Computed values

Compound; Symmetry; Method; Result
Na3AmCl6; R3; r²SCAN+rVV10; effective hole mass along the crystallographic c axis 31 m0
BiZnInS4; Imma; r2SCAN meta-GGA; "effective hole mass along the crystallographic c axis 0.88 m0; effective hole mass parallel to b 0.88 m0; mh* (∥ a) 0.97 m0"
CsBiCuF6; P1; r2SCAN meta-GGA; effective mass of holes at 15° to the ac-plane normal 32 m0
Ba3InCmS6; R-3c; r²SCAN+rVV10; "hole eff. mass (ab plane) 3.1 m0; effective hole mass along the crystallographic c axis 1.9 m0"
TlCaYCl6; P-31c; r²SCAN+rVV10; "hole eff. mass (ab plane) 1.0 m0; effective hole mass along the crystallographic c axis 0.92 m0"
Li2TlBiBr6; R-3; r²SCAN+rVV10; "hole eff. mass (ab plane) 0.72 m0; effective hole mass along the crystallographic c axis 0.64 m0"
Rb2LiTlTe2; Ibam; r²SCAN+rVV10; "effective hole mass along the crystallographic c axis 0.84 m0; mh* (∥ a) 0.94 m0; effective hole mass parallel to b 28 m0"
Ba3GeO5; R3m; r2SCAN meta-GGA; hole eff. mass (ab plane) 4.8 m0
K2SeBr4; I4/mmm; r²SCAN+rVV10; hole eff. mass (ab plane) 4.0 m0
MnP2O7; P-1; r²SCAN+U; "hole effective mass at 8 degrees from the crystallographic c direction 2.6 m0; hole effective mass along a direction 28° from [1−10] 7.8 m0; mh* (28° from a*) 8.8 m0"
S2I2O11; Pna2_1; r²SCAN+rVV10; "effective hole mass parallel to b 6.7 m0; mh* (∥ a) 10 m0; effective hole mass along the crystallographic c axis 22 m0"
Zn2WO4; C2/c; r²SCAN+U; "hole effective mass at 29 degrees from the crystallographic c direction 0.36 m0; mh* (29° from a*) 0.74 m0; effective hole mass parallel to b 1.1 m0"